## Ba24Sr7LaO32 (R3m, no. 160)
r2SCAN0 results
magnetization M: 0.00 Bohr magnetons per atom

## MgV2O5 (Cmcm, no. 63), (011) face, on: anion
r2SCAN+U results
E_ads(H) on an anion: -0.72 eV

## Bi3AlS6 (P2_1/m, no. 11)
r2SCAN+rVV10 results
hydrogenic acceptor level depth EA − EV: 17.1 meV
effective Bohr radius of a hydrogenic acceptor: 12.8 Å
static relative permittivity εr screening a point charge: 33.7

## orthorhombic YF3, (101) face
r²SCAN results
ionisation energy: 9.18 eV

## Li4MgSi (P6/mmm)
r²SCAN results
particle elongation (Gibbs–Wulff construction): 1
equilibrium crystal shape (ECS) flatness: 1.074
Wulff area fraction of the main facet family: 39 %
average surface energy γ_avg of the Wulff particle: 0.71 J/m^2
5 nm particle formation energy: -0.107 eV/atom
equilibrium crystal shape (ECS) sphericity Ψ: 0.95

## C2SO4F4 (P2_1/c, no. 14), (30-2) face
r2SCAN+rVV10 results
surface energy γ: 0.13 J/m^2

## Ti3Si (Cmcm, no. 63)
GGA-PBEsol results
formation energy: -0.49 eV/atom

## ZrSnO4 (Cmmm, no. 65)
HSE results
theoretical minimum direct band gap: 3.96 eV
theoretical E_gap with SO coupling: 3.96 eV
ρ: 6.10 g/cm^3
energy relative to competing phases: 35 meV per atom

## AgZn2InTe4 (I-42m, no. 121)
r²SCAN results
electronic dielectric permittivity εel (r2SCAN meta-GGA): 8.73

## CaZn2N2 (P-3m1), (10-11) surface
r²SCAN results
surface energy γ: 0.94 J/m^2

## NaCa8Mn15Sb16 (Cm, no. 8)
r2SCAN+rVV10 results
atomic volume: 26.2 A^3/atom

## Ba3N (P63/mcm), (11-20) surface
r2SCAN+rVV10 results
work function: 2.47 eV